DFT results

compound	space group	system	method	mean lattice thermal conductivity at 300 K by the Boltzmann equation in a learned potential, with one element's mass changed [W/(m K)]	lattice thermal conductivity in its best direction at 300 K by the Boltzmann equation in a learned potential, with one element's mass changed [W/(m K)]	lattice thermal conductivity in its worst direction at 300 K by the Boltzmann equation in a learned potential, with one element's mass changed [W/(m K)]	ratio of the best direction's lattice thermal conductivity to the worst's at 300 K by the Boltzmann equation in a learned potential, with one element's mass changed	mean lattice thermal conductivity with one isotope of each element at 300 K by the Boltzmann equation in a learned potential, with one element's mass changed [W/(m K)]	mean width of the phonons, as a share of their frequency, at 300 K by the Boltzmann equation in a learned potential, with one element's mass changed [%]
ZnGa$_2$SiSb$_4$	I$\bar{4}$2m	temperature: 300, mass of: Zn, mass: 200.6	Boltzmann equation in PET-MAD, on a structure that the potential relaxed and DFT didn't, with Zn's mass set to 200.6	13.88	14.07	13.50	1.04	14.77	0.59
BaMg$_2$P$_2$	P$\bar{3}$m1	temperature: 300, grain: 50, mass of: Ba, mass: 226.0	Boltzmann equation in PET-MAD, on a structure that the potential relaxed and DFT didn't, with Ba's mass set to 226	6.24	6.96	4.80	1.45	6.35	1.17
LiZr$_2$Rh$_2$CuSn$_2$	R3m	temperature: 300, mass of: Cu, mass: 6.9	Boltzmann equation in PET-MAD, on a structure that the potential relaxed and DFT didn't, with Cu's mass set to 6.9	2.63	2.66	2.57	1.04	2.65	2.75
NiPtO2	Pmmm	temperature: 300, mass of: Pt, mass: 106.4	Boltzmann equation in PET-MAD, on a structure that the potential relaxed and DFT didn't, with Pt's mass set to 106.4	134.59	144.43	118.35	1.22	146.35	0.34
MnGa$_2$O$_4$ (manganese gallate)	Fd$\bar{3}$m	temperature: 300, grain: 50, mass of: Ga, mass: 114.8	Boltzmann equation in PET-OMat, on a structure that the potential relaxed and DFT didn't, with Ga's mass set to 114.8	11.32	11.32	11.32	1.00	11.41	2.36
La$_3$AsO$_3$	C2/m	temperature: 300, mass of: As, mass: 209.0	Boltzmann equation in PET-MAD, on a structure that the potential relaxed and DFT didn't, with As's mass set to 209	3.69	5.90	2.19	2.70	3.69	2.19
MgAgP	F$\bar{4}$3m	temperature: 300, mass of: Ag, mass: 30.0	Boltzmann equation in PET-MAD, on a structure that the potential relaxed and DFT didn't, with Ag's mass set to 30	5.30	5.30	5.30	1.00	5.32	3.57
KBaGeNbO$_6$	F$\bar{4}$3m	temperature: 300, mass of: Ba, mass: 87.6	Boltzmann equation in PET-MAD, on a structure that the potential relaxed and DFT didn't, with Ba's mass set to 87.6	10.01	10.01	10.01	1.00	10.11	1.80
Cu$_{13}$Mg$_3$Co$_7$Pt$_3$O$_{26}$	R3	temperature: 300, grain: 50, mass of: Cu, mass: 149.0	Boltzmann equation in PET-MAD, on a structure that the potential relaxed and DFT didn't, with Cu's mass set to 149	22.25	33.65	16.56	2.03	22.97	0.83
Ca$_2$AlSbO$_6$	R3	temperature: 300, mass of: Al, mass: 121.8	Boltzmann equation in PET-MAD, on a structure that the potential relaxed and DFT didn't, with Al's mass set to 121.8	7.89	8.66	6.35	1.36	7.91	2.07